Simulation summary

| Crystal | Space group | Case | Method | Remark | Formation enthalpy [eV] |
|---|---|---|---|---|---|
| PdZr₂Si₂ | #71 | neutral silicon-site vacancy (V_Si), relative to the pure elements, supercell of 35 atoms | DFT (LDA) | doubtful: it includes the strain energy of another functional's geometry | 3.3 |